Calculated properties

SrAgPb (P63/mmc) by r2SCAN+rVV10 => formation energy from the elements -0.4 eV atom⁻¹
Os2Pd2Be3 (I4/mmm) by DFT (r2SCAN) => formation energy from the elements -0.4 eV atom⁻¹
NaLi3I4 (Pca21) by r2SCAN+rVV10 => formation energy from the elements -1.4 eV atom⁻¹
TiCoCuSi (F-43m) by r2SCAN+rVV10 => formation energy from the elements -0.4 eV atom⁻¹
half-Heusler LiZnAs (F-43m) by DFT (r2SCAN) => formation energy from the elements -0.6 eV atom⁻¹
V3P (I-4) by DFT (r2SCAN) => formation energy from the elements -0.7 eV atom⁻¹
SrGaGeH (P3m1) by hybrid DFT (HSE06) => formation energy from the elements -0.5 eV atom⁻¹
KLiTe (P4/nmm) by r2SCAN+rVV10 => formation energy from the elements -1.3 eV atom⁻¹